Simulation summary

- interstitial hydrogen close to the interface of a-HfO$_{2}$ on 1L WS$_{2}$, 5.6 Å deep in the amorphous HfO$_{2}$ measured from interface #2, number of bonds: 1 to O for charge +1 e, 3 to Hf for charge -1 e: HSE06+D3(BJ) (remark: one site in one model; a metastable level; the H stays a proton, with its electrons on the stack's own atoms; this method missed its lab check) energy separation from the monolayer WS$_{2}$ VBM up to the (0/-1) transition level 0.70 eV, depth of the (0/-1) trap level below the conduction band edge of monolayer WS$_{2}$ 1.37 eV, E(0/-1) − E$_{V}$, with E$_{V}$ of amorphous HfO$_{2}$ 2.01 eV, CTL (0/-1) depth below the a-HfO$_{2}$ CBM 3.55 eV